Computed values

clean Ta(110), surface Ta atom (bonded to 10 Ta, and to As of the adsorbate; 0.1 Å above the adsorbate-free surface's top heavy atom) beside reacted AsH3 (split into As (on Ta) and 3 × H (on Ta)), θ = 0.81 nm⁻² by r2SCAN ΔSCF on r2SCAN+rVV10 geometries (remark: its lab check passed, but had no case like this; other products may be lower) -> Ta 4f7/2 core-level binding energy relative to EF (calibrated against one experimental peak) 22.09 eV, binding energy offset of the tantalum 4f7/2 photoemission peak from the substrate's own peak 0.53 eV, initial-state Ta 4f7/2 chemical shift referenced to the substrate signal 0.67 eV, final-state contribution to the Ta 4f7/2 core-level shift relative to the substrate peak -0.14 eV
distorted, bare (100) slab of cubic TaN, surface Ta atom (bonded to 5 N, and to F of the adsorbate; 0.7 Å below the adsorbate-free surface's top heavy atom) beside intact adsorbed hexafluorobutadiene, θ = 0.65 nm⁻² by RPBE ΔSCF on r2SCAN+rVV10 geometries (remark: its lab check passed, but had no case like this; the thin slab distorts; the surface is metastable, as it has a lower form; the slab is probably too thin, so it may be 0.4 eV off; its calibration, in a metal, may not carry over; at best metastable, as a reacted form is lower) -> Ta 4f7/2 core-level binding energy relative to EF (calibrated against one experimental peak) 23.91 eV